Calculated properties

GaIn5Te2Se4 (P3m1) / PET-OMAD-S+D3(BJ) (machine-learned potential) / elastic stiffness coefficient c44: 12.88 GPa / νH: 0.284
SnSiO4 (Pmn21), biaxially strained by +1.5% in the (100) plane / GGA-PBEsol (remark: without LO-TO splitting) / highest phonon wavenumber at q = 0 (without LO–TO splitting): 828 1/cm